Crystal	Symmetry	Functional	Result
Mg₃Rh₂Pt	P4/mmm, No. 123	r²SCAN	states at the Fermi level per eV per atom of its element (Rh 4d) 0.56; states at the Fermi level per eV per atom of its element (Pt 5d) 0.24
Mg₂Rh₉Ir	P4/mmm, No. 123	r²SCAN	states at the Fermi level per eV per atom of its element (Rh 4d) 1.07; states at the Fermi level per eV per atom of its element (Ir 5d) 1.22
La₃RuAg₂	P2/m, No. 10	r²SCAN	states at the Fermi level per eV per atom of its element (La 5d) 0.94; states at the Fermi level per eV per atom of its element (La 4f) 0.11; states at the Fermi level per eV per atom of its element (Ru 4d) 0.51; states at the Fermi level per eV per atom of its element (Ag 4d) 0.061
Pd5AuGa6	Cmmm	r²SCAN	states at the Fermi level per eV per atom of its element (Pd 4d) 0.21; states at the Fermi level per eV per atom of its element (Au 5d) 0.097; states at the Fermi level per eV per atom of its element (Ga 4s) 0.083; states at the Fermi level per eV per atom of its element (Ga 4p) 0.26
Ca₂Rh₅Ga₄	Fmmm, No. 69	r²SCAN	states at the Fermi level per eV per atom of its element (Ca 3d) 0.18; states at the Fermi level per eV per atom of its element (Rh 4d) 0.65; states at the Fermi level per eV per atom of its element (Ga 4s) 0.052; states at the Fermi level per eV per atom of its element (Ga 4p) 0.43
CuSn4	P4/mmm	r²SCAN	states at the Fermi level per eV per atom of its element (Cu 3d) 0.15; states at the Fermi level per eV per atom of its element (Sn 5s) 0.10; states at the Fermi level per eV per atom of its element (Sn 5p) 0.44
MnFe₂Co₃Sn₆	P2/m, No. 10	r²SCAN	states at the Fermi level per eV per atom of its element (Mn 3d) 0.26; states at the Fermi level per eV per atom of its element (Fe 3d) 0.41; states at the Fermi level per eV per atom of its element (Co 3d) 0.68; states at the Fermi level per eV per atom of its element (Sn 5s) 0.031; states at the Fermi level per eV per atom of its element (Sn 5p) 0.21
LaIrPtIn₅	Imm2, No. 44	r²SCAN	states at the Fermi level per eV per atom of its element (La 5d) 0.33; states at the Fermi level per eV per atom of its element (La 4f) 0.086; states at the Fermi level per eV per atom of its element (Ir 5d) 0.35; states at the Fermi level per eV per atom of its element (Pt 5d) 0.15; states at the Fermi level per eV per atom of its element (In 5s) 0.036; states at the Fermi level per eV per atom of its element (In 5p) 0.20